First-principles data

Calculations on Ta3Ti2WRu6 (#44) with r2SCAN+rVV10+SOC (remark: doubtful: it includes the strain energy of another functional's geometry) yield a ΔE_mix vs. Immm Ta5WRu6 and Immm Ti5WRu6 of 31.32 meV atom⁻¹.